monoclinic Ca3Ga2N4 in C2/c, no. 15 (at 300 kelvin) was studied in r2SCAN, where its frequency below which heat is carried in 100 nm grains (50%) equals 83 cm-1 and its frequency below which heat is carried in 100 nm grains (90%) equals 258 cm-1.
Within r2SCAN, monoclinic ErAgW2O8 in C2/m, no. 12 (at 300 kelvin) is found to have a frequency below which heat is carried in 100 nm grains (50%) of 75 cm-1 and a frequency below which heat is carried in 100 nm grains (90%) of 418 cm-1.